We ran HSE06 on r2SCAN geometries on an In atom (bonded to 5 O at 2.07 to 2.24 Å) in low-density amorphous InGaZnO₄ (5.24 g/cm³) (pristine, quenched model 6) (remark: such values missed their lab check, which had only other elements; a learned potential made the glass) and found that its quadrupole coupling C_Q of ¹¹⁵In is 79 MHz.